Simulation summary

| compound | case | functional | remark | result |
|---|---|---|---|---|
| Al(111) with a terrace H density of 0.9 per nm² | etch step *AlH + *H → AlH2(g) (the Al is an adatom, and takes H from the terrace), in-plane supercell area: 1.10 nm2 | rev-vdW-DF2//r²SCAN+rVV10 | not checked against measurements; the initial surface has a lower form | energy of reaction to the adsorbed products, desorption energy not included -0.53 eV |
| the reaction SiI3CH3* → CH3* + SiI3* on Si-terminated Mo3Si(110) | - | optB88-vdW//rev-vdW-DF2 | not checked against measurements | energy of reaction with all species adsorbed separately -0.05 eV |
| CaMgSi2O6 with an amorphous structure | reaction Si-O + H2O → Si-OH + H-O of one molecule with one Si-O bond, averaged over 3 representative bonds | r²SCAN+rVV10 | this method missed its lab check on reaction energies; a learned potential made the glass; the search is unsure in glasses with a metal; at some sites the attacked bond doesn't fully break; at some sites it includes a lasting rearrangement of the glass | ΔE_rxn (vs. free molecule + empty glass, negative = favourable) 0.15 eV |
| dissociation of adsorbed HCOO into adsorbed CO2 and H on Cu(111) | - | rev-vdW-DF2 | not checked against measurements | energy of reaction with all species adsorbed separately 0.26 eV |
| amorphous Si3N4 with 4.3 NH2 and 4.3 NH per nm² | reaction N-H* + PH2(tBu) → N-PH2* + isobutane (PH2(tBu) = (tert-butyl)phosphine), 1.16 nm² cell | rev-vdW-DF2//r²SCAN+rVV10 | not checked against measurements; its edge-sharing tetrahedra may be unusually reactive; one patch of a glass that a learned potential made; the slab has a lower form | adsorbed-product state energy with respect to the isolated reactants -0.45 eV; reaction energy between isolated reactants and isolated products -0.15 eV; net reaction energy with reactants and products at infinite separation and the surface annealed -0.31 eV; desorption energy of the gaseous by-product 0.30 eV |
| dissociation of adsorbed CH3C(C)OH into adsorbed CH3C(C)O and H on Ir(111) | - | rev-vdW-DF2 | not checked against measurements | energy of reaction with all species adsorbed separately 0.22 eV |
| amorphous Si2N2O substrate exposing 1.7 NH2, 3.4 OH and 3.4 NH sites per square nanometer | reaction OH* + aniline → NHPh* + H2O, 1.18 nm² periodic slab model | r²SCAN+rVV10 | not checked against measurements; its edge-sharing tetrahedra may be unusually reactive; one patch of a glass that a learned potential made; the slab has a lower form | adsorbed-product state energy with respect to the isolated reactants -0.39 eV; reaction energy between isolated reactants and isolated products 0.13 eV; desorption energy of the gaseous by-product 0.52 eV |
| *CHOH → *HCO + *H on the Al/Ni-terminated NiAl(110) facet | - | RPBE//rev-vdW-DF2 | not checked against measurements | energy of reaction with all species adsorbed separately -0.60 eV |
| hydroxylated m-ZrO2(-111) with 4.5 bridging OH/nm² | reaction butanal → C4H7O* + H* (as an enolate), 1.33 nm² periodic slab model | ωB97M-V//r²SCAN+rVV10 | not checked against measurements | adsorbed-product state energy with respect to the isolated reactants -0.91 eV |
| Al2O3 with an amorphous structure | reaction Al-O + HF → Al-F + H-O of one molecule with one Al-O bond, scission of a representative 1.79 Å bond, with 4 O around the attacked aluminum and 3 Al around the leaving oxygen, whose other bonds lie 125° and 134° from it | r²SCAN on r²SCAN+rVV10 geometries | the same calculation in r2SCAN+rVV10 missed its lab check on reaction energies; a learned potential made the glass; other bonds change too; the search is unsure in glasses with a metal; the molecule falls apart with no barrier; the attacked bond doesn't fully break | ΔE_rxn (vs. free molecule + empty glass, negative = favourable) -0.83 eV |
| H-passivated Ge(110) | reaction SiH3(g) + H* → SiH4(g) (abstraction by a radical) at a surface Ge atom, 1.36 nm² simulation cell | HSE06-D3(BJ)//r²SCAN+rVV10 with a CCSD(T) cluster correction | not checked against measurements | energy of the separated products relative to the separated reactants -0.87 eV; energy of the adsorbed products relative to the separated reactants, before desorption -1.06 eV; desorption energy of the gaseous product 0.19 eV |
| reaction Mo(CH2CHCH)Cp(CO)2* → MoCp(CO)2* + CH2CHCH* on Mo(110) | - | rev-vdW-DF2 | this method puts whole depositions too far uphill | energy of reaction with all species adsorbed separately -0.57 eV |